| Compound | Space group | Case | Functional | Remark | Result |
|---|---|---|---|---|---|
| Co$_4$Fe$_3$Ni intermetallic | P$\bar{4}$m2 | - | DFT (LDA) | doubtful | net magnetic moment μ 0.79 μB/atom |
| Mg$_2$MnIBr$_5$ | Cm | spins alternating (001) planes | rVV10 | - | maximum local spin moment 4.490 Bohr magnetons; total energy relative to the ferromagnetically initialized calculation -2.66 meV per Mn atom |